an antipolar Pbca ZrO2 (001) slab in vacuum (6 cation layers) (indexed on a 10.1 × 5.3 × 5.1 Å cell, bare, doped with 1 Al for Zr and 1 interstitial H per 53 Å² cell, dopants in the outermost cation layer) was studied in PBEsol on r2SCAN+rVV10 geometries (remark: the same calculation in r2SCAN+rVV10 missed its lab check; includes a lasting rearrangement of the host with the dopants in the middle; includes a rearrangement of a face with the dopants in the middle), where its dopant segregation energy referenced to the central layers of the film (negative values favour segregation) equals -1.536 eV per Al.